DFT results

GGA-PBEsol predicts that LaLuO3 [P63/mmc] (at 4 GPa) has an enthalpy relative to the R-3c structure of 8.37 meV/atom. GGA-PBEsol gives monoclinic Y₂O₃ (yttrium(III) oxide) [C2/m] (P = 2 GPa) an enthalpy relative to the R-3c structure of -15.14 meV/atom. AM05 predicts that rhombohedral Sc₂O₃ (scandium(III) oxide) [R3m] (P = 4 GPa) has an enthalpy relative to the R-3c structure of 117.4 meV/atom.